Relaxed structures from a DFT study of P at the Σ5 (210)[001] symmetric tilt grain boundary in bcc W

They can include metastable forms and reference structures, such as a clean host or a free molecule. Learned potentials proposed many of the starting structures, and made any amorphous part.

A periodic cell (1 P and 145 W atoms), relaxed in r2SCAN with the first 21 atoms held:
146
Lattice="12.676 0 0 0 7.0861 0 0 0 26.4684" pbc="T T T"
W 3.169 1.642 0
W 10.769 1.749 0.143
W 0.669 1.755 0.319
W 5.544 4.136 1.034
W 2.366 4.169 1.057
W 8.754 4.179 1.052
W 11.907 4.211 1.064
W 7.132 6.47 1.429
W 4.016 6.428 1.463
W 10.299 6.393 1.517
W 0.834 6.362 1.565
W 5.504 6.362 24.903
W 2.322 6.428 25.006
W 8.715 6.393 24.951
W 11.882 6.47 25.039
W 0.794 4.136 25.435
W 3.972 4.169 25.412
W 7.107 4.211 25.404
W 10.26 4.179 25.416
W 5.669 1.755 26.15
W 8.245 1.749 26.325
W 5.566 1.441 2.303
W 8.786 1.416 2.402
W 2.387 1.395 2.492
W 11.904 1.384 2.528
W 0.803 3.531 3.142
W 3.971 3.544 3.114
W 7.159 3.549 3.103
W 10.337 3.545 3.126
W 5.572 5.698 3.718
W 2.402 5.679 3.78
W 8.734 5.693 3.758
W 11.905 5.677 3.788
W 0.814 0.691 4.535
W 3.996 0.695 4.495
W 7.149 0.702 4.473
W 10.313 0.696 4.517
W 2.401 2.828 5.248
W 5.568 2.836 5.211
W 8.734 2.831 5.222
W 11.904 2.838 5.268
W 0.815 4.963 5.922
W 3.984 4.962 5.899
W 7.15 4.965 5.889
W 10.315 4.964 5.91
W 2.403 7.077 6.644
W 5.569 7.077 6.615
W 8.729 7.082 6.628
W 11.902 7.078 6.655
W 3.983 2.104 7.342
W 7.149 2.108 7.333
W 0.814 2.111 7.366
W 10.312 2.112 7.358
W 2.407 4.241 8.031
W 5.566 4.218 8.017
W 8.724 4.243 8.016
W 11.903 4.243 8.05
W 0.801 6.38 8.766
W 3.993 6.378 8.761
W 7.137 6.38 8.75
W 10.329 6.381 8.755
W 2.404 1.405 9.497
W 5.566 1.39 9.526
W 8.721 1.409 9.487
W 11.9 1.378 9.528
W 0.81 3.534 10.134
W 10.312 3.534 10.126
W 4 3.557 10.117
W 7.121 3.567 10.108
P 5.547 6.057 10.716
W 2.395 5.669 10.79
W 8.743 5.673 10.765
W 11.901 5.636 10.95
W 7.231 0.734 11.744
W 0.764 0.64 11.807
W 10.352 0.645 11.798
W 3.895 0.727 11.764
W 5.556 2.815 12.182
W 2.409 2.907 12.175
W 8.695 2.928 12.17
W 11.889 2.96 12.198
W 6.839 5.278 12.798
W 4.276 5.267 12.872
W 1.776 5.396 13.312
W 9.324 5.436 13.294
W 11.882 5.354 13.556
W 0.765 2.912 14.29
W 10.309 2.924 14.283
W 3.92 2.953 14.275
W 7.158 2.971 14.27
W 5.535 0.619 14.594
W 2.381 0.707 14.716
W 8.679 0.708 14.704
W 11.868 0.743 14.789
W 3.92 5.675 15.509
W 7.119 5.671 15.479
W 0.769 5.717 15.73
W 10.287 5.715 15.726
W 5.528 3.548 16.307
W 2.342 3.561 16.338
W 8.718 3.563 16.332
W 11.869 3.574 16.367
W 3.944 1.395 16.939
W 7.108 1.394 16.925
W 0.775 1.423 17.004
W 10.282 1.423 16.995
W 2.371 6.399 17.712
W 5.526 6.389 17.653
W 8.682 6.4 17.7
W 11.868 6.406 17.759
W 3.942 4.264 18.41
W 7.11 4.264 18.4
W 0.776 4.262 18.479
W 10.281 4.264 18.47
W 2.36 2.13 19.118
W 5.525 2.124 19.084
W 8.692 2.13 19.108
W 11.866 2.132 19.143
W 3.942 0.006 19.812
W 7.105 0.005 19.8
W 0.776 0.016 19.873
W 10.279 0.014 19.857
W 5.524 4.975 20.533
W 2.359 4.978 20.568
W 8.692 4.98 20.555
W 11.866 4.981 20.588
W 3.941 2.846 21.212
W 7.107 2.847 21.195
W 0.773 2.848 21.274
W 10.275 2.847 21.253
W 5.523 0.702 21.922
W 8.696 0.706 21.948
W 2.349 0.709 21.973
W 11.865 0.714 22.003
W 3.942 5.688 22.691
W 7.107 5.683 22.674
W 10.277 5.699 22.721
W 0.771 5.71 22.754
W 5.537 3.536 23.322
W 8.675 3.55 23.34
W 2.37 3.553 23.355
W 11.855 3.556 23.369
W 7.108 1.386 23.94
W 3.953 1.402 23.976
W 10.226 1.419 24.069
W 0.777 1.448 24.168

A slab (1 P and 145 W atoms), relaxed in r2SCAN with the first 21 atoms held:
146
Lattice="12.676 0 0 0 7.0861 0 0 0 38.6" pbc="T T F"
W 5.509 6.376 17.733
W 2.324 6.441 17.822
W 8.72 6.402 17.778
W 11.882 6.481 17.849
W 0.792 4.147 18.247
W 3.969 4.187 18.225
W 7.107 4.219 18.223
W 10.26 4.182 18.231
W 5.672 1.766 18.973
W 8.247 1.747 19.135
W 3.168 1.678 19.284
W 10.762 1.746 19.426
W 0.662 1.762 19.589
W 5.533 4.149 20.318
W 2.357 4.187 20.337
W 8.745 4.184 20.334
W 11.898 4.22 20.34
W 4.002 6.439 20.74
W 7.122 6.482 20.714
W 0.82 6.38 20.831
W 10.286 6.406 20.784
W 11.866 4.878 6.528
P 5.523 4.739 6.799
W 0.746 2.868 7.128
W 10.306 2.87 7.127
W 3.934 2.814 7.159
W 7.112 2.814 7.157
W 5.525 0.803 7.714
W 11.863 0.806 7.723
W 2.348 0.768 7.772
W 8.702 0.769 7.765
W 0.756 5.674 8.387
W 3.891 5.724 8.401
W 7.158 5.725 8.398
W 10.295 5.675 8.383
W 5.523 3.547 9.144
W 2.354 3.576 9.124
W 8.695 3.576 9.118
W 11.864 3.553 9.167
W 0.774 1.42 9.841
W 3.932 1.413 9.835
W 7.113 1.414 9.829
W 10.277 1.421 9.836
W 5.522 6.382 10.498
W 8.699 6.384 10.548
W 11.864 6.385 10.525
W 2.35 6.383 10.557
W 3.934 4.27 11.25
W 7.112 4.27 11.243
W 0.772 4.27 11.269
W 10.279 4.27 11.262
W 5.522 2.131 11.943
W 2.35 2.144 11.959
W 8.699 2.144 11.952
W 11.864 2.135 11.974
W 7.113 0.011 12.644
W 0.768 0.019 12.689
W 3.93 0.012 12.655
W 10.286 0.017 12.674
W 2.349 4.984 13.4
W 5.522 4.989 13.364
W 8.698 4.987 13.389
W 11.864 4.99 13.395
W 3.937 2.857 14.047
W 7.11 2.859 14.031
W 0.768 2.861 14.088
W 10.279 2.86 14.07
W 2.343 0.716 14.796
W 5.522 0.711 14.759
W 8.703 0.714 14.773
W 11.865 0.719 14.819
W 3.938 5.699 15.516
W 7.109 5.694 15.502
W 10.28 5.708 15.539
W 0.768 5.718 15.57
W 5.536 3.55 16.148
W 2.37 3.559 16.177
W 8.675 3.558 16.164
W 11.856 3.565 16.18
W 3.955 1.412 16.801
W 7.111 1.399 16.759
W 10.231 1.43 16.883
W 0.779 1.457 16.978
W 5.547 1.457 21.583
W 8.775 1.432 21.678
W 2.374 1.414 21.764
W 11.896 1.403 21.804
W 0.793 3.551 22.413
W 3.957 3.564 22.39
W 7.148 3.56 22.375
W 10.329 3.563 22.403
W 2.392 5.702 23.046
W 5.56 5.719 22.993
W 8.724 5.71 23.025
W 11.895 5.698 23.059
W 7.14 0.721 23.747
W 0.807 0.716 23.808
W 3.986 0.717 23.764
W 10.302 0.715 23.786
W 2.392 2.861 24.519
W 5.56 2.86 24.475
W 8.726 2.859 24.493
W 11.895 2.864 24.534
W 0.806 4.989 25.187
W 3.978 4.988 25.173
W 7.14 4.982 25.154
W 10.308 4.99 25.183
W 2.397 0.018 25.908
W 5.563 0.02 25.876
W 8.717 0.019 25.89
W 11.894 0.017 25.918
W 0.807 2.147 26.627
W 3.98 2.137 26.604
W 7.141 2.142 26.594
W 10.305 2.137 26.611
W 2.388 4.273 27.312
W 5.557 4.271 27.294
W 8.725 4.272 27.3
W 11.9 4.272 27.319
W 0.806 6.386 28.035
W 3.966 6.385 28.03
W 7.14 6.383 27.98
W 10.32 6.386 28.038
W 2.385 1.432 28.742
W 5.556 1.409 28.736
W 8.727 1.409 28.74
W 11.903 1.433 28.747
W 7.142 3.543 29.397
W 3.974 3.553 29.415
W 10.311 3.552 29.419
W 0.805 3.596 29.458
W 2.376 5.716 30.173
W 5.563 5.683 30.165
W 8.722 5.684 30.168
W 11.91 5.716 30.176
W 7.144 0.743 30.816
W 0.804 0.822 30.814
W 3.945 0.769 30.845
W 10.34 0.769 30.852
W 2.449 2.906 31.448
W 5.579 2.872 31.482
W 8.706 2.873 31.485
W 11.839 2.907 31.45
W 7.141 4.801 32.106
W 4.056 4.941 32.058
W 10.231 4.941 32.06

A slab (1 P and 146 W atoms), relaxed in r2SCAN with the first 21 atoms held:
147
Lattice="12.676 0 0 0 7.0861 0 0 0 38.6" pbc="T T F"
W 5.509 6.376 17.733
W 2.324 6.441 17.822
W 8.72 6.402 17.778
W 11.882 6.481 17.849
W 0.792 4.147 18.247
W 3.969 4.187 18.225
W 7.107 4.219 18.223
W 10.26 4.182 18.231
W 5.672 1.766 18.973
W 8.247 1.747 19.135
W 3.168 1.678 19.284
W 10.762 1.746 19.426
W 0.662 1.762 19.589
W 5.533 4.149 20.318
W 2.357 4.187 20.337
W 8.745 4.184 20.334
W 11.898 4.22 20.34
W 4.002 6.439 20.74
W 7.122 6.482 20.714
W 0.82 6.38 20.831
W 10.286 6.406 20.784
W 2.315 4.888 6.498
W 11.897 4.889 6.499
W 0.768 2.865 7.105
W 3.87 2.883 7.124
W 10.344 2.883 7.126
W 7.11 2.753 7.167
W 2.369 0.748 7.742
W 11.845 0.749 7.747
W 5.526 0.805 7.742
W 8.691 0.804 7.744
W 0.769 5.675 8.386
W 3.94 5.684 8.373
W 10.276 5.683 8.377
W 7.108 5.754 8.457
W 5.527 3.577 9.098
W 8.689 3.576 9.102
W 2.353 3.545 9.159
W 11.86 3.546 9.162
W 0.768 1.399 9.837
W 3.947 1.422 9.826
W 7.109 1.432 9.847
W 10.268 1.422 9.831
W 5.531 6.384 10.514
W 8.686 6.384 10.518
W 2.364 6.379 10.551
W 11.849 6.38 10.556
W 3.946 4.267 11.245
W 0.768 4.272 11.271
W 7.109 4.262 11.251
W 10.269 4.267 11.254
W 5.521 2.139 11.944
W 8.697 2.14 11.949
W 2.347 2.136 11.966
W 11.865 2.138 11.97
W 7.112 0.01 12.647
W 0.766 0.018 12.689
W 3.929 0.013 12.656
W 10.286 0.016 12.669
W 2.349 4.983 13.395
W 5.522 4.988 13.37
W 8.697 4.989 13.38
W 11.864 4.984 13.402
W 3.935 2.858 14.046
W 7.109 2.858 14.032
W 0.768 2.858 14.088
W 10.279 2.859 14.067
W 2.342 0.713 14.797
W 5.521 0.712 14.758
W 8.703 0.714 14.775
W 11.864 0.718 14.816
W 3.937 5.698 15.517
W 7.11 5.695 15.503
W 10.28 5.708 15.537
W 0.767 5.717 15.569
W 5.536 3.55 16.15
W 2.37 3.559 16.175
W 8.675 3.561 16.162
W 11.854 3.561 16.184
W 3.955 1.411 16.802
W 7.11 1.399 16.758
W 10.23 1.431 16.883
W 0.779 1.456 16.979
W 5.547 1.456 21.583
W 8.775 1.431 21.679
W 2.373 1.413 21.763
W 11.895 1.402 21.805
W 0.793 3.549 22.412
W 3.958 3.563 22.39
W 7.149 3.56 22.375
W 10.329 3.563 22.404
W 2.391 5.701 23.045
W 5.563 5.718 22.993
W 8.724 5.709 23.028
W 11.894 5.696 23.058
W 7.142 0.721 23.749
W 0.806 0.714 23.806
W 3.987 0.715 23.76
W 10.302 0.713 23.787
W 2.392 2.859 24.514
W 5.562 2.859 24.474
W 8.726 2.858 24.497
W 11.894 2.862 24.535
W 0.805 4.987 25.185
W 3.98 4.987 25.17
W 7.143 4.981 25.156
W 10.306 4.987 25.187
W 2.398 0.017 25.905
W 5.566 0.017 25.871
W 8.719 0.018 25.896
W 11.892 0.013 25.915
W 0.807 2.146 26.62
W 3.981 2.138 26.596
W 7.142 2.144 26.598
W 10.306 2.136 26.615
W 2.388 4.271 27.308
W 5.559 4.272 27.294
W 8.728 4.27 27.313
W 11.898 4.271 27.325
W 0.81 6.382 28.026
W 3.964 6.382 28.021
W 7.133 6.389 27.986
W 10.326 6.389 28.044
W 2.387 1.432 28.736
W 5.545 1.412 28.717
W 11.914 1.428 28.733
W 8.729 1.408 28.753
W 3.973 3.547 29.407
W 7.137 3.537 29.418
W 10.32 3.53 29.44
W 0.815 3.588 29.455
W 8.726 5.664 30.137
W 2.377 5.712 30.167
W 5.547 5.683 30.157
W 11.926 5.703 30.177
W 0.812 0.808 30.795
W 3.947 0.78 30.824
W 7.093 0.725 30.85
W 10.358 0.759 30.888
W 2.455 2.9 31.446
W 5.573 2.88 31.477
W 8.696 2.879 31.545
W 11.869 2.893 31.46
W 4.052 4.931 32.061
W 7.154 4.917 32.106
W 10.238 4.929 32.072
P 8.707 6.903 32.495

A slab (1 P and 146 W atoms), relaxed in r2SCAN with the first 21 atoms held:
147
Lattice="12.676 0 0 0 7.0861 0 0 0 38.6" pbc="T T F"
W 5.509 6.376 17.733
W 2.324 6.441 17.822
W 8.72 6.402 17.778
W 11.882 6.481 17.849
W 0.792 4.147 18.247
W 3.969 4.187 18.225
W 7.107 4.219 18.223
W 10.26 4.182 18.231
W 5.672 1.766 18.973
W 8.247 1.747 19.135
W 3.168 1.678 19.284
W 10.762 1.746 19.426
W 0.662 1.762 19.589
W 5.533 4.149 20.318
W 2.357 4.187 20.337
W 8.745 4.184 20.334
W 11.898 4.22 20.34
W 4.002 6.439 20.74
W 7.122 6.482 20.714
W 0.82 6.38 20.831
W 10.286 6.406 20.784
W 2.254 4.937 6.492
W 11.96 4.874 6.479
P 8.679 4.75 6.728
W 0.765 2.856 7.099
W 3.865 2.889 7.115
W 10.35 2.858 7.106
W 7.138 2.827 7.153
W 2.38 0.75 7.715
W 11.867 0.745 7.741
W 5.499 0.786 7.747
W 8.683 0.777 7.721
W 0.778 5.678 8.407
W 3.945 5.701 8.392
W 7.075 5.734 8.387
W 10.31 5.706 8.409
W 2.354 3.545 9.15
W 5.518 3.579 9.1
W 8.693 3.561 9.125
W 11.865 3.541 9.163
W 0.77 1.404 9.836
W 3.946 1.424 9.825
W 7.104 1.42 9.822
W 10.271 1.417 9.819
W 2.361 6.38 10.546
W 5.518 6.385 10.527
W 8.683 6.384 10.519
W 11.858 6.382 10.573
W 7.104 4.27 11.236
W 0.769 4.271 11.275
W 3.942 4.269 11.251
W 10.276 4.271 11.259
W 5.522 2.142 11.939
W 8.694 2.141 11.939
W 2.348 2.136 11.964
W 11.863 2.139 11.969
W 7.11 0.012 12.642
W 0.765 0.021 12.697
W 3.931 0.016 12.659
W 10.283 0.019 12.67
W 2.349 4.984 13.395
W 5.52 4.987 13.374
W 8.695 4.989 13.379
W 11.862 4.983 13.405
W 3.936 2.858 14.047
W 7.108 2.861 14.028
W 0.767 2.859 14.09
W 10.276 2.859 14.068
W 2.341 0.714 14.799
W 5.521 0.713 14.758
W 8.701 0.716 14.773
W 11.863 0.72 14.817
W 3.937 5.699 15.517
W 7.11 5.696 15.503
W 10.278 5.71 15.538
W 0.765 5.716 15.572
W 5.537 3.549 16.15
W 2.37 3.559 16.175
W 8.675 3.561 16.161
W 11.854 3.562 16.185
W 3.956 1.411 16.802
W 7.111 1.401 16.758
W 10.229 1.431 16.883
W 0.778 1.456 16.98
W 5.547 1.456 21.582
W 8.775 1.431 21.678
W 2.373 1.413 21.764
W 11.896 1.402 21.804
W 0.793 3.55 22.413
W 3.957 3.563 22.39
W 7.148 3.559 22.375
W 10.329 3.562 22.403
W 2.391 5.701 23.046
W 5.56 5.718 22.993
W 8.724 5.709 23.024
W 11.894 5.697 23.059
W 7.14 0.72 23.747
W 0.807 0.715 23.808
W 3.986 0.716 23.764
W 10.302 0.714 23.786
W 2.392 2.86 24.518
W 5.559 2.859 24.474
W 8.725 2.858 24.493
W 11.895 2.862 24.534
W 0.806 4.988 25.187
W 3.978 4.987 25.173
W 7.14 4.98 25.154
W 10.308 4.989 25.183
W 2.397 0.016 25.908
W 5.563 0.018 25.875
W 8.717 0.018 25.89
W 11.894 0.016 25.918
W 0.806 2.145 26.627
W 3.979 2.135 26.604
W 7.141 2.14 26.594
W 10.305 2.135 26.611
W 2.387 4.271 27.312
W 5.557 4.269 27.293
W 8.725 4.27 27.3
W 11.9 4.27 27.319
W 0.806 6.384 28.035
W 3.965 6.383 28.03
W 7.14 6.38 27.98
W 10.319 6.384 28.038
W 2.384 1.43 28.741
W 5.556 1.406 28.736
W 8.726 1.407 28.74
W 11.903 1.43 28.747
W 7.141 3.54 29.397
W 10.311 3.549 29.419
W 3.974 3.55 29.415
W 0.805 3.594 29.458
W 2.375 5.714 30.173
W 5.562 5.681 30.165
W 8.722 5.681 30.168
W 11.91 5.713 30.176
W 7.143 0.741 30.816
W 0.803 0.82 30.814
W 3.944 0.767 30.845
W 10.34 0.766 30.852
W 2.448 2.904 31.448
W 5.578 2.869 31.482
W 8.705 2.87 31.485
W 11.838 2.904 31.45
W 7.14 4.798 32.106
W 4.056 4.938 32.058
W 10.23 4.938 32.06

A slab (1 P and 145 W atoms), relaxed in r2SCAN with the first 21 atoms held:
146
Lattice="12.676 0 0 0 7.0861 0 0 0 38.6" pbc="T T F"
W 5.509 6.376 17.733
W 2.324 6.441 17.822
W 8.72 6.402 17.778
W 11.882 6.481 17.849
W 0.792 4.147 18.247
W 3.969 4.187 18.225
W 7.107 4.219 18.223
W 10.26 4.182 18.231
W 5.672 1.766 18.973
W 8.247 1.747 19.135
W 3.168 1.678 19.284
W 10.762 1.746 19.426
W 0.662 1.762 19.589
W 5.533 4.149 20.318
W 2.357 4.187 20.337
W 8.745 4.184 20.334
W 11.898 4.22 20.34
W 4.002 6.439 20.74
W 7.122 6.482 20.714
W 0.82 6.38 20.831
W 10.286 6.406 20.784
W 11.846 4.89 6.511
P 2.394 4.763 6.716
W 0.731 2.854 7.125
W 10.32 2.9 7.127
W 7.131 2.744 7.168
W 3.895 2.811 7.167
W 2.36 0.748 7.723
W 5.54 0.785 7.75
W 8.691 0.786 7.75
W 11.841 0.774 7.74
W 0.727 5.692 8.401
W 3.967 5.715 8.396
W 10.266 5.669 8.352
W 7.121 5.751 8.465
W 2.355 3.561 9.134
W 5.533 3.57 9.095
W 8.685 3.574 9.11
W 11.857 3.552 9.162
W 0.774 1.412 9.827
W 3.944 1.418 9.83
W 10.269 1.421 9.833
W 7.105 1.429 9.852
W 2.364 6.384 10.539
W 5.535 6.388 10.523
W 8.689 6.385 10.531
W 11.854 6.385 10.545
W 3.946 4.268 11.241
W 0.769 4.275 11.267
W 7.108 4.263 11.252
W 10.271 4.272 11.257
W 2.349 2.145 11.947
W 5.52 2.139 11.946
W 8.698 2.142 11.954
W 11.866 2.14 11.969
W 0.768 0.021 12.685
W 3.929 0.012 12.654
W 7.112 0.012 12.654
W 10.286 0.019 12.675
W 2.349 4.986 13.391
W 5.521 4.989 13.37
W 8.697 4.989 13.386
W 11.865 4.988 13.398
W 3.935 2.859 14.045
W 7.11 2.858 14.034
W 0.769 2.861 14.086
W 10.28 2.862 14.068
W 2.342 0.717 14.792
W 5.521 0.712 14.76
W 8.704 0.714 14.776
W 11.865 0.72 14.815
W 3.936 5.7 15.515
W 7.109 5.695 15.504
W 10.282 5.708 15.54
W 0.768 5.72 15.569
W 5.534 3.55 16.15
W 2.369 3.561 16.174
W 8.675 3.559 16.163
W 11.856 3.565 16.18
W 3.953 1.413 16.8
W 7.11 1.398 16.759
W 10.231 1.431 16.883
W 0.778 1.458 16.978
W 5.547 1.457 21.583
W 8.774 1.431 21.678
W 2.374 1.414 21.764
W 11.896 1.403 21.804
W 0.793 3.55 22.413
W 3.957 3.564 22.39
W 7.148 3.56 22.375
W 10.329 3.563 22.403
W 2.391 5.702 23.046
W 5.56 5.719 22.994
W 8.724 5.71 23.025
W 11.895 5.698 23.059
W 7.14 0.721 23.747
W 0.807 0.716 23.808
W 3.986 0.717 23.764
W 10.302 0.715 23.786
W 2.392 2.861 24.518
W 5.559 2.86 24.475
W 8.725 2.859 24.493
W 11.895 2.863 24.534
W 0.806 4.989 25.187
W 3.978 4.988 25.173
W 7.14 4.982 25.154
W 10.308 4.99 25.183
W 2.397 0.018 25.908
W 5.563 0.02 25.876
W 8.717 0.019 25.89
W 11.894 0.017 25.918
W 0.806 2.146 26.627
W 3.979 2.137 26.604
W 7.141 2.142 26.594
W 10.305 2.137 26.611
W 2.387 4.272 27.312
W 5.557 4.27 27.293
W 8.725 4.271 27.3
W 11.9 4.272 27.319
W 0.806 6.386 28.035
W 3.965 6.385 28.03
W 7.14 6.382 27.98
W 10.319 6.385 28.038
W 2.384 1.432 28.741
W 5.556 1.408 28.736
W 8.726 1.409 28.74
W 11.903 1.432 28.747
W 7.141 3.542 29.397
W 3.974 3.552 29.415
W 10.311 3.551 29.419
W 0.805 3.596 29.458
W 2.375 5.716 30.173
W 5.562 5.683 30.165
W 8.722 5.683 30.168
W 11.91 5.715 30.176
W 7.143 0.743 30.816
W 0.803 0.822 30.814
W 3.945 0.769 30.845
W 10.34 0.768 30.852
W 2.448 2.906 31.448
W 5.578 2.872 31.482
W 8.705 2.872 31.485
W 11.838 2.906 31.45
W 7.14 4.8 32.106
W 4.056 4.94 32.058
W 10.23 4.94 32.06

A slab (146 W atoms), relaxed in r2SCAN with the first 21 atoms held:
146
Lattice="12.676 0 0 0 7.0861 0 0 0 38.6" pbc="T T F"
W 5.509 6.376 17.733
W 2.324 6.441 17.822
W 8.72 6.402 17.778
W 11.882 6.481 17.849
W 0.792 4.147 18.247
W 3.969 4.187 18.225
W 7.107 4.219 18.223
W 10.26 4.182 18.231
W 5.672 1.766 18.973
W 8.247 1.747 19.135
W 3.168 1.678 19.284
W 10.762 1.746 19.426
W 0.662 1.762 19.589
W 5.533 4.149 20.318
W 2.357 4.187 20.337
W 8.745 4.184 20.334
W 11.898 4.22 20.34
W 4.002 6.439 20.74
W 7.122 6.482 20.714
W 0.82 6.38 20.831
W 10.286 6.406 20.784
W 2.316 4.888 6.498
W 11.897 4.889 6.499
W 0.768 2.865 7.104
W 3.87 2.883 7.124
W 10.344 2.883 7.126
W 7.11 2.753 7.167
W 2.369 0.748 7.742
W 5.526 0.805 7.741
W 8.691 0.804 7.744
W 11.845 0.75 7.747
W 0.769 5.675 8.385
W 3.94 5.684 8.373
W 10.275 5.683 8.377
W 7.108 5.754 8.457
W 5.527 3.578 9.098
W 8.689 3.577 9.102
W 2.354 3.545 9.159
W 11.86 3.547 9.162
W 0.769 1.4 9.837
W 3.947 1.422 9.826
W 7.109 1.432 9.847
W 10.268 1.423 9.831
W 5.532 6.385 10.514
W 8.686 6.384 10.518
W 2.364 6.38 10.551
W 11.849 6.38 10.556
W 3.946 4.267 11.245
W 0.768 4.273 11.271
W 7.109 4.262 11.251
W 10.269 4.268 11.254
W 5.522 2.139 11.944
W 8.697 2.14 11.949
W 2.348 2.136 11.966
W 11.865 2.138 11.97
W 7.112 0.01 12.647
W 0.766 0.018 12.689
W 3.929 0.014 12.656
W 10.286 0.016 12.669
W 2.349 4.983 13.395
W 5.522 4.988 13.371
W 8.697 4.989 13.38
W 11.864 4.984 13.402
W 3.935 2.858 14.046
W 7.109 2.859 14.032
W 0.768 2.858 14.088
W 10.279 2.859 14.067
W 2.342 0.714 14.797
W 5.521 0.712 14.758
W 8.703 0.714 14.775
W 11.864 0.719 14.816
W 3.937 5.699 15.517
W 7.11 5.695 15.503
W 10.28 5.708 15.537
W 0.767 5.717 15.569
W 5.536 3.55 16.15
W 2.37 3.559 16.175
W 8.675 3.561 16.162
W 11.854 3.561 16.184
W 3.955 1.411 16.802
W 7.11 1.399 16.758
W 10.23 1.431 16.883
W 0.779 1.456 16.979
W 5.547 1.457 21.583
W 8.775 1.431 21.678
W 2.373 1.414 21.764
W 11.896 1.403 21.804
W 0.793 3.55 22.413
W 3.957 3.564 22.391
W 7.148 3.56 22.375
W 10.329 3.563 22.403
W 2.391 5.702 23.046
W 5.56 5.719 22.993
W 8.724 5.71 23.025
W 11.895 5.697 23.059
W 7.14 0.721 23.747
W 0.807 0.716 23.808
W 3.986 0.717 23.764
W 10.302 0.714 23.786
W 2.392 2.861 24.519
W 5.56 2.86 24.475
W 8.726 2.859 24.493
W 11.895 2.863 24.534
W 0.806 4.989 25.187
W 3.978 4.988 25.173
W 7.14 4.981 25.154
W 10.308 4.99 25.183
W 2.397 0.017 25.908
W 5.563 0.019 25.876
W 8.717 0.018 25.89
W 11.894 0.017 25.918
W 0.807 2.146 26.627
W 3.98 2.136 26.605
W 7.141 2.141 26.594
W 10.305 2.136 26.611
W 2.387 4.272 27.312
W 5.557 4.27 27.294
W 8.725 4.271 27.3
W 11.9 4.271 27.319
W 0.806 6.385 28.035
W 3.966 6.384 28.03
W 7.14 6.382 27.98
W 10.319 6.385 28.038
W 2.385 1.431 28.742
W 5.556 1.408 28.736
W 8.726 1.408 28.74
W 11.903 1.432 28.747
W 7.142 3.542 29.397
W 3.974 3.552 29.415
W 10.311 3.551 29.419
W 0.805 3.595 29.458
W 2.375 5.715 30.173
W 5.562 5.682 30.165
W 8.722 5.683 30.168
W 11.91 5.715 30.176
W 7.143 0.742 30.817
W 0.804 0.821 30.814
W 3.944 0.768 30.845
W 10.34 0.768 30.852
W 2.448 2.905 31.448
W 5.578 2.871 31.482
W 8.705 2.872 31.485
W 11.838 2.906 31.45
W 7.14 4.799 32.106
W 4.056 4.94 32.058
W 10.231 4.94 32.06
